HSE06 run on amorphous Ga-Zn oxide (Ga:Zn = 5:1), O vacancy holding one H (charge 0; as H on metal; the missing O was bonded to 3 Ga; nearest metals Ga at 1.6 Å, Ga at 1.7 Å, Ga at 2.3 Å, Ga at 3.3 Å and Ga at 3.4 Å) (remark: not checked against measurements; a learned potential made the glass) finished: energy relative to the mean of the two neighbouring charge states (positive if this form is never stable) = 0.87 eV
r2SCAN run on TiAl3 (I4/mmm), P trapped at a vacancy of Al, the lowest of the inequivalent Al sites, P next to 4 Ti and 8 Al finished: vibrational energy ħω of P in the fixed host (lowest of three modes) = 22 meV, vibrational energy ħω of P in the fixed host (middle of three modes) = 34 meV, vibrational energy ħω of P in the fixed host (highest of three modes) = 34 meV